TiN3Cl3 in P-1, Cl-site O (O_Cl) (site 3 of 3), with 8.33% oxygen
functional: HSE06+D3
remark: doubtful
calculated widest gap in the density of states around EF: 2.408 eV

NbMo3N4 in P3m1, C substituting for N (site 4 of 8), 4.17% C
functional: r²SCAN
electronic DOS in a window of about ±0.4 eV centered on the Fermi energy: 0.350 states/eV per atom

NaCa3Bi2H in Immm
functional: mBEEF
remark: doubtful: it includes the strain energy of another functional's geometry
ΔEf: -0.8 eV per atom

InGa3Al2P6 in C2, (100) facet, thickness t = 17.6 Å
functional: r²SCAN
ionization potential: 5.7 eV

Ga2Ge2O7 in C2/m, (010) surface, 4.3 Å film
functional: HSE
ionization potential: 7.7 eV

Mg2Y in I41/amd, (001) facet, thickness t = 13.8 Å
functional: GGA-PBEsol
electronic DOS in a window of about ±0.2 eV centered on the Fermi energy: 1.154 states/eV per atom

SrMg6AlIn in P4mm
functional: GGA-PBEsol
K0: 39 GPa

LuWO4 in P2/c
functional: r²SCAN
electronic DOS in a window of about ±0.4 eV centered on the Fermi energy: 0.383 states/eV per atom

Zr8C3N2 in C2/m, (110) surface, 11.1 Å film
functional: HSE
work function Φ: 3.1 eV

Hf3Zn3N in Fd-3m, Ga substituting for Zn (12-fold site), 1 in 12
functional: r²SCAN
electronic DOS in a window of about ±0.4 eV centered on the Fermi energy: 0.541 states/eV per atom

ScPd2AgGa2 in P-3m1
functional: HISS
electronic DOS in a window of about ±0.2 eV centered on the Fermi energy: 0.311 states/eV per atom

AcOH in F-43m, (110) facet, thickness t = 8.3 Å
functional: HSE
calculated band gap: 4.0 eV

Cd3SSeTe in Cc
functional: GGA-PBEsol
K0: 49 GPa

TaPd in P4/nmm, Y substituting for Pd, 1 in 16
functional: r2SCAN+SOC
remark: doubtful: it includes the strain energy of another functional's geometry
substitutional energy: 2.5 eV

Cs2PtF4Cl2 in I4/mmm, (100) facet, thickness t = 10.4 Å
functional: r²SCAN
surface energy σ: 0.2 J/m^2

ScHfIrCo in F-43m, (110) facet, thickness t = 6.7 Å
functional: HSE
calculated band gap: 0.0 eV

Ba3Au3In6Si2Ge in Fmm2
functional: r²SCAN
electronic DOS in a window of about ±0.4 eV centered on the Fermi energy: 0.331 states/eV per atom
mixing enthalpy with respect to I4mm BaAuIn2Ge and I4mm BaAuIn2Si: 0.130 meV per atom

CuAg3Sb4 in Cm
functional: GGA-PBEsol
electronic DOS in a window of about ±0.4 eV centered on the Fermi energy: 0.430 states/eV per atom
mixing enthalpy with respect to Cmcm AgSb and Cmcm CuSb: 16.43 meV per atom

MgRhZn in I4/mmm
functional: PET-OMat-S (machine-learned potential)
elastic stiffness coefficient c44: 9.76 GPa
ν_VRH: 0.390
longitudinal wave velocity of the polycrystalline aggregate: 4.139 km/s
vt (polycrystal): 1.760 km/s
θD^el: 232.8 K

L21 TiMn2Al, neutral Mn-on-Ti antisite defect (Mn_Ti), 32-atom supercell, elemental reference states
functional: N12
remark: doubtful: it includes the strain energy of another functional's geometry
defect formation energy: 1.2 eV

Pb2TeSe in Pmmm
functional: HISS
mean atomic volume: 32 Å^3/atom

Sr3Pd4Sb4 in Pmmm, neutral Sr-on-Sb antisite defect (Sr_Sb) (3-fold site), calculated in a cell of 33 atoms
functional: TM
electronic DOS in a window of about ±0.4 eV centered on the Fermi energy: 0.341 states/eV per atom

LaCdInGaAl4 in P4mm
functional: rSCAN
remark: doubtful: it includes the strain energy of another functional's geometry
mixing enthalpy with respect to P4/mmm LaCdGa2Al4 and P4/mmm LaCdIn2Al4: 3.299 meV per atom

Ca6TiO8 in Fm-3m
functional: GGA-PBEsol
cell length a: 9.381 Å